Co-doped Σ5 (001) twist grain boundary in fcc Rh, one solute atom per 0.72 nm²
functional: r²SCAN
remark: not checked against measurements
free-surface segregation energy from a substitutional site in bulk Rh (negative if bound) (solute at its most stable site on either fracture surface): -0.20 eV

Mn at the coincidence interface of Rh(111) with β-Si3N4(0001), one solute atom per 1.56 nm², matched at 25:3 surface cells, rotated by 30°, Si3N4 strained by 2% and 2%
functional: r²SCAN
remark: not checked against measurements; an idealized interface, with no sites tried inside the Si3N4; the host has moments that may be an artifact
free-surface segregation energy from a substitutional site in bulk Rh (negative if bound) (solute on the Rh fracture surface): -0.27 eV